According to DD-RSH-CAM, interstitial Cl (Cl_i) in carbon (space group Fd-3m) (remark: a lower state may be missing; this method missed its lab check on levels) has a full width at half maximum of the emission band at 300 K for hole capture at charge -1 of 0.34 eV.
At the HSE06-D3//r²SCAN+rVV10 level, RuO4/fluorinated m-HfO2(-111) (18.3 F nm⁻²) (coverage 0.76 per nm², intact) (remark: not checked against measurements; the surface is metastable, as it has a lower form; a bond of the surface opens) shows a ΔE_ads (negative means binding) of -0.75 eV.
At the ωB97M-V//ωB97X-D3(BJ) level, gaseous BHFCl (name: chlorofluoroborane) shows a Cl 3p character of the orbital vacated on vertical ionization of 82 %, a H 1s character of the orbital vacated on vertical ionization of 11 % and a √⟨r²⟩ of the orbital emptied upon vertical ionization of 1.4 angstrom.
According to transition-state theory on optB88-vdW//r²SCAN+rVV10, the reaction [C4H10O3P]* + Ru(chd)(CO)3 → [C4H10O3P]Ru(chd)(CO)2* + CO (Ru(chd)(CO)3 = tricarbonyl(1,3-cyclohexadiene)ruthenium) at a full inhibitor layer of butylphosphonic acid (bound by BuPO3H2 + OH* → PC4H10O3* + H2O; 0.7 per nm²) on methylated amorphous SiO2 with 2.8 × 10¹⁴ Si-CH3/cm² and 1.4 × 10¹⁴ OH/cm² (SiOCH model) (1.45 nm² cell, gas at 10 Pa) (remark: not checked against measurements; an unconfirmed saddle; one patch of a glass that a learned potential made; the slab may have a lower form; with estimated vibrations) has a log10 of the site-normalized net reaction rate in s⁻¹ at 150 °C, with competing channels neglected of -21.3, a log10 of the site-normalized net reaction rate in s⁻¹ at 250 °C, with competing channels neglected of -17.7 and a log10 of the site-normalized net reaction rate in s⁻¹ at 350 °C, with competing channels neglected of -15.3.
According to r²SCAN-D4//ωB97X-D3(BJ), the gas-phase silylation SiHCl3 + SiH2Cl2 → SiHCl2SiHCl2 + HCl (remark: not checked against measurements) has an activation enthalpy at 298 K relative to the separated reactants on the singlet surface of 236.1 kJ mol⁻¹.
At the PBEsol level, aluminium nitride (space group P6_3mc) (wurtzite structure, under a constant hydrostatic pressure of 4 GPa, in tension along [0001], other stresses relaxed, stress and strain counted from the hydrostatic state) (remark: not checked against measurements) shows a tensile σ_ideal (first true-stress peak) of 46.2 GPa and a nominal tensile strain at the stress maximum of 17.5 %.
According to PBEsol + Boltzmann transport with a constant mean free path, A15 Mo3Al (r2SCAN structure) (remark: not checked against measurements) has an orbital MR (B ⊥ I, Bλ = 100 T nm, three-axis average) of 1.6 %, an orbital MR (B ⊥ I, Bλ = 1000 T nm, three-axis average) of 35 %, a longitudinal orbital magnetoresistance Δρ/ρ at Bℓ = 100 T nm, averaged over three axes of 0.47 % and a longitudinal orbital magnetoresistance Δρ/ρ at Bℓ = 1000 T nm, averaged over three axes of 3.7 %.
At the r²SCAN with semicore states level, an O atom (bonded to 1 In, 1 Ga and 2 Zn at 1.89 to 2.22 Å) in melt-quenched amorphous InGaZnO4 (quench rate 270 K/ps) (defect-free, quenched sample 6) (remark: such values missed their lab check; a learned potential made the glass) shows an oxygen-17 quadrupolar coupling C_Q of 3.04 MHz.
According to ωB97M-V//ωB97X-D3(BJ), the gas-phase dissociative ionization e⁻ + MoCp2(OH)2 → MoCp(OH)2 + Cp⁺ + 2 e⁻ (remark: not checked against measurements; a ground state's spin is unsure) has a thermochemical reaction threshold ΔE(0 K) of 10.64 eV.
At the LAK ΔSCF on r²SCAN geometries level, a Zn atom (with a share of the trapped electrons; neighbours O at 2.00, 2.00 and 2.02 Å; nearest metal In at 2.85 Å; 1.43 Å from the defect) at an O vacancy (charge 0; the missing O was bonded to 2 In, 1 Ga and 1 Zn; nearest metals Zn at 1.4 Å, In at 2.3 Å, In at 2.4 Å, Ga at 2.4 Å and Zn at 3.5 Å) in amorphous In-Ga-Zn oxide (In:Ga:Zn = 2:1:1) (remark: not checked against measurements; a learned potential made the glass; it may ionize in a larger cell) shows a Zn 2p core-level binding energy shift relative to the Zn average in the defect-free film of -0.23 eV.
According to r2SCAN, Co on a lattice site (Co_Ir) in iridium (space group Fm-3m) has a ΔV_rel, 216-site supercell of -2.6 Å3, a nearest defect atom–Ir distance of 2.70 angstrom, a Bader charge on the Co point-defect atom of 0.62 e and a Co defect site moment along the supercell's total magnetic moment of 2.01 μB.
At the r²SCAN-D4//ωB97X-D3(BJ) level, the gas-phase dissociative ionization e⁻ + AlMe2(CH2Ph) → AlMe2 + CH2Ph⁺ + 2 e⁻ (remark: not checked against measurements) shows a thermochemical reaction threshold ΔE(0 K) of 10.12 eV.
At the ωB97M-V//ωB97X-D3(BJ) level, gaseous Mo(PF3)2 (name: bis(trifluorophosphine)molybdenum) (remark: a ground state's spin is unsure) shows a cation relaxation energy (E_relaxed − E_neutral geometry) of -0.89 eV and an energy change on structural relaxation of the anion after vertical electron attachment of -0.37 eV.
According to ωB97M-V//ωB97X-D3(BJ), gaseous SiH(OtBu) (name: (tert-butoxo)hydridosilicon) (remark: not checked against measurements) has an adiabatic electron affinity (AEA) of 0.25 eV.
At the transition-state theory on rev-vdW-DF2//r²SCAN+rVV10 level, HfCl4 adsorbed on a-Al2O3 with a surface OH coverage of 7.2 per nm² (1.11 nm² cell) (remark: not checked against measurements; includes a surface proton's move; one patch of a glass that a learned potential made; the slab has a lower form) shows an Arrhenius activation energy Ea,des for desorption of the intact molecule, T = 250 °C of 2.01 eV, a log10(k_des/s⁻¹) for molecular desorption at 150 °C of -5.6, a log10(k_des/s⁻¹) for molecular desorption at 250 °C of -1.0, a log10(k_des/s⁻¹) for molecular desorption at 350 °C of 2.0 and a log10(k_des/s⁻¹) for molecular desorption at 450 °C of 4.2.
At the ωB97M-V//ωB97X-D3(BJ) level, gaseous RuO2Br (name: bromodioxoruthenium) shows a weight of Ru-centered 4d orbitals in the relaxed anion's excess-electron orbital of 66 %, a weight of Br-centered 4p orbitals in the relaxed anion's excess-electron orbital of 17 %, a weight of O-centered 2p orbitals in the relaxed anion's excess-electron orbital of 15 % and an rms radius of the added electron's orbital at the anion equilibrium geometry of 1.6 angstrom.